Calculated properties

Task: estimate the r²SCAN+rVV10 result for beta-HfNBr.
Answer: valence-band separation E_v1 − E_v2 0.70 eV

Q: What does r2SCAN meta-GGA give for Cs2RbAu3 (P4/mmm)?
A: The valence-band separation E_v1 − E_v2 is 0.97 eV.

Q: What does r2SCAN meta-GGA give for FrLi2H3 (Cmcm)?
A: The valence-band separation E_v1 − E_v2 is 0.00 eV.

Task: estimate the r²SCAN+rVV10 result for the titanium fluoride TiF4 (P-1, no. 2).
Answer: valence-band separation E_v1 − E_v2 0.01 eV

Task: estimate the r²SCAN+rVV10 result for the strontium thorium sulfide Sr3ThS7 (Imm2, no. 44).
Answer: valence-band separation E_v1 − E_v2 0.29 eV

Task: estimate the r2SCAN meta-GGA result for BiCaSbO6 (P-31c, no. 163).
Answer: valence-band separation E_v1 − E_v2 0.00 eV

Q: What does r2SCAN meta-GGA give for the magnesium cadmium sulfide MgCdS2 (Pmn21, no. 31)?
A: The valence-band separation E_v1 − E_v2 is 0.02 eV.

Task: estimate the r²SCAN+rVV10 result for C4H11GaN2S2 (P21/c, no. 14).
Answer: valence-band separation E_v1 − E_v2 0.00 eV